Computed values

Calculations on Ru_{Co} (next to 2 Co and 10 Cu) in Co2PtCu5 (#65) (1 in 8) with PET-OMat-S (machine-learned potential) yield a substitution energy E_sub of 0.5 eV.
Calculations on Zn_{Al} (site 6 of 6) in CoCu3Al6 (#156) (1 in 18) with r2SCAN yield a substitution energy E_sub of 0.1 eV.